First-principles data

Compound, Symmetry, Case, Functional, Remark, Result
Ti-Fe-Al compound TiFeAl, "Imma, no. 74", -, r2SCAN, -, B0 130 GPa
InIrO (indium iridium oxide), "R-3, no. 148", spin polarisation off, r2SCAN, -, computed band-gap energy 0.00 eV
FeNi2Sn3, Cmmm, -, r2SCAN, -, cell volume per atom 17.5 Å³ per atom
YCoTiI7 (yttrium cobalt titanium iodide), "P-3, no. 147", -, r2SCAN+U+rVV10, -, heat of formation -1.03 eV/atom
CaPbCu2F8 (calcium lead copper fluoride), "P4/mcc, no. 124", -, r2SCAN+U, the magnetic order is undecided, largest site-resolved magnetic moment 0.79 μ_B; magnetic polarization J 0.00 T; magnetic energy difference ΔE = E_other − EFM (lowest-energy other order) -1 meV per magnetic atom
K2ScAlV8Si15O46, "P1, no. 1", -, r2SCAN+U+rVV10, -, heat of formation -2.90 eV/atom
PO, "P-3m1, no. 164", -, r2SCAN+rVV10, -, magnetic moment 0.00 μ_B/atom
Cr2VO5 (chromium vanadium oxide), "C2/c, no. 15", -, r2SCAN+U, -, D_calc 4.87 g/cc; energy above the convex hull of competing phases 32 meV/atom